Simulation summary

r²SCAN shifted to the HSE06 gap predicts that O10Sr4Zr3 in I4/mmm, tetragonal has a n(E ⊥ c) at 589 nm of 1.97 and an index of refraction for c-polarized light (589 nm) of 1.99.
r²SCAN shifted to the HSE06 gap + spin-orbit coupling predicts that Hf2Ni2GaBi in I-42d has a n(E ⊥ c) at 589 nm of 4.49 and an index of refraction for c-polarized light (589 nm) of 4.85.
r²SCAN+rVV10 shifted to the HSE06 gap gives Br4C4S in Pc, monoclinic a nb(589 nm) of 1.76, an index of refraction for c-polarized light (589 nm) of 2.04 and a refractive index at 589 nm normal to the bc plane of 2.15.
r²SCAN+rVV10 shifted to the HSE06 gap gives C8H18Cl2N6O4Pt in P-1 a refractive index for 589 nm light polarised at an angle of 39° to the b-axis of 1.66, a 589 nm refractive index along an indicatrix axis inclined at 54° to a of 1.78 and a refractive index for 589 nm light polarised at an angle of 56° to the b-axis of 1.84.
r²SCAN+rVV10 shifted to the HSE06 gap gives Cs3Sc2CrTe6 in C2/m a refractive index n for 589 nm light polarised normal to (001) of 2.98, a refractive index along the a axis at 589 nm of 3.36 and a nb(589 nm) of 3.40.
r²SCAN+U shifted to the HSE06 gap gives Ni2O7PV in Cm, monoclinic a 589 nm refractive index along an indicatrix axis inclined at 4° to a of 2.03, a nb(589 nm) of 2.12 and a refractive index (589 nm, nearly ⊥ ab plane) of 2.14.
r²SCAN+rVV10 shifted to the HSE06 gap predicts that Tl3Ce3HfS8 in R-3m has a n(E ⊥ c) at 589 nm of 2.54 and an index of refraction for c-polarized light (589 nm) of 2.49.
r²SCAN shifted to the HSE06 gap gives Al3Ca3N5 in P-1, triclinic a refractive index for 589 nm light polarised at an angle of 20° to the b-axis of 2.18, a refractive index at 589 nm at 43° to the c axis of 2.21 and a 589 nm refractive index along an indicatrix axis inclined at 44° to a of 2.22.
r²SCAN shifted to the HSE06 gap predicts that MgMn2S4 in Imma, orthorhombic has a refractive index along the a axis at 589 nm of 4.30, a nb(589 nm) of 3.23 and an index of refraction for c-polarized light (589 nm) of 3.30.
r²SCAN+U shifted to the HSE06 gap predicts that MnO8P2Ra in C2/m, monoclinic has a 589 nm refractive index along an indicatrix axis inclined at 38° to a of 1.91, a refractive index for 589 nm light polarised at an angle of 45° to the b-axis of 1.97 and a n (λ = 589 nm, E along another direction 45° from b) of 1.97.
r²SCAN+U shifted to the HSE06 gap gives Ba8FeNb6O24 in C2/m, monoclinic a refractive index at 589 nm at 14° to the c axis of 2.27, a refractive index for 589 nm light polarised at an angle of 11° to the b-axis of 2.32 and a 589 nm refractive index along an indicatrix axis inclined at 18° to a of 2.34.
r²SCAN+U shifted to the HSE06 gap predicts that Cr2CuO6 in P-1, triclinic has a refractive index at 589 nm at 11° to the c axis of 2.59, a 589 nm refractive index along an indicatrix axis inclined at 42° to a of 2.74 and a refractive index for 589 nm light polarised at an angle of 34° to the b-axis of 3.42.
r²SCAN+rVV10 shifted to the HSE06 gap predicts that C6H18Cl2N18O4Zn in P3 has a n(E ⊥ c) at 589 nm of 1.69 and an index of refraction for c-polarized light (589 nm) of 1.76.
r²SCAN shifted to the HSE06 gap predicts that CuInO5V in P21/c, monoclinic has a refractive index at 589 nm at 3° to the c axis of 2.07, a refractive index at 589 nm nearly parallel to a* of 2.10 and a nb(589 nm) of 2.11.
r²SCAN+rVV10 shifted to the HSE06 gap gives Cs2MgZnAs2 in Ibam a refractive index along the a axis at 589 nm of 3.31, a nb(589 nm) of 2.97 and an index of refraction for c-polarized light (589 nm) of 3.35.
r²SCAN+rVV10 shifted to the HSE06 gap gives AsCdPSr2 in Cmc21, orthorhombic a refractive index along the a axis at 589 nm of 3.43, a nb(589 nm) of 3.49 and an index of refraction for c-polarized light (589 nm) of 3.38.